Simulation summary

When a 2D form of boron nitride (BN) [P6̄m2] (3 layers) is calculated with HSE06, the ionization potential (IP) is 6.60 eV.
When the (100) surface of Cd₅Se₄Te [I4̄m2] (4.5 Å film) is calculated with PBE, the ionization potential (IP) is 5.50 eV.
We ran RPBE on the (100) surface of ZnBaPF [P4/nmm] (8.3 Å film) and found that its ionization potential (IP) is 3.69 eV.
We ran optB86b-vdW on a 2D form of CdI2-type hafnium disulphide (1 layer) and found that its ionization potential (IP) is 6.47 eV.